Computed values

crystal; space group; theory; modulus of rigidity (G) [GPa]; tensile modulus [GPa]
Ag4(SO4)Te; P213; DFT-r2SCAN; 16; 43
Co21Ge2B6; Fm-3m; DFT-r2SCAN; 89; 236